Computed values

m-HfO₂, S–Ti complex (S_O–Ti_Hf), charge +4, at a 3-fold site of O, C1 symmetry, local vibrational mode: the highest of 2, mainly a stretch of O-S | r²SCAN (remark: its lab check passed, but had no case like this) | harmonic wavenumber 931 cm-1 | harmonic wavenumber (³⁴S in place of ³²S at the defect's S) 923 cm-1 | harmonic wavenumber (¹⁸O in place of ¹⁶O at an O 1.56 Å from the defect's S) 896 cm-1
β-Si₃N₄(0001) surface terminated with 6.0 NH₂ and 6.0 NH per nm², band of the antisymmetric Si-N stretch of NH bonded to two Si (one mode per cell) at the reacting site after the step N-H* + MoF6 → N-MoF5* + HF, 1.5 nm² cell | rev-vdW-DF2 (remark: such values missed their lab check in r2SCAN+rVV10; other bonds also changed, which the equation doesn't show; the product may have lower forms; less sure, as it couples to atoms that were held) | harmonic wavenumber 916 cm-1
α-cristobalite SiO₂(101) surface with 4.9 single silanol groups per nm², band of the rock of CH3 bonded to C (the highest in wavenumber of 5 such; 3 modes per cell) at the reacting site after the step O-H* + Hf(OiPr)4 → O-Hf(OiPr)3* + iPrOH, 1.6 nm² cell | rev-vdW-DF2 (remark: such values missed their lab check in r2SCAN+rVV10; the product may have lower forms) | harmonic wavenumber (intensity-weighted mean) 1150 cm-1
Si(110) covered with hydrogen except at the reacting site, band of the Si-H stretch of SiH bonded to three Si (4 modes per cell) beside the reacting site before the step BCl3(g) → BCl2* + Cl* (at two bonded surface atoms (bare Si and bare Si)), 1.3 nm² cell | rev-vdW-DF2 | harmonic wavenumber (intensity-weighted mean) 2069 cm-1
germanium (100)-(2×1) surface with one SH group and one hydrogen atom per dimer and the groups lined up on one side of the row, band of the bend of SH bonded to Ge (2 modes per cell) at the reacting site after the step S-H* + Hf(NMe2)4 → S-Hf(NMe2)3* + HNMe2, 1.3 nm² cell | GGA-PBEsol (remark: the product may have lower forms) | harmonic wavenumber (intensity-weighted mean) 747 cm-1
amorphous InGaZnO4 with 6.9 OH per nm², band of the bend of OH bonded to Ga and In (the 2nd highest in wavenumber of 4 such; one mode per cell) at the reacting site before the step O-H* + O-AlCl2* → (O)2AlCl* + HCl (earlier: AlCl3 monomer binds at O-H and loses Cl as HCl), 1.2 nm² cell | GGA-PBEsol (remark: such values missed their lab check in r2SCAN+rVV10; one small patch, and a learned potential made the glass; other bonds also changed, which the equation doesn't show) | harmonic wavenumber 938 cm-1
wurtzite GaN [P63mc], Li on Ga's site next to Sc on Ga's site, charge -2, Cs symmetry, local vibrational mode: the 6th highest of 9, mainly a stretch of N-Li, in a phonon gap | r²SCAN (remark: its lab check passed, but had no case like this) | harmonic wavenumber 493 cm-1 | harmonic wavenumber (⁶Li in place of ⁷Li at the defect's Li) 516 cm-1 | harmonic wavenumber (¹⁵N in place of ¹⁴N at an N 2.05 Å from the defect's Li) 487 cm-1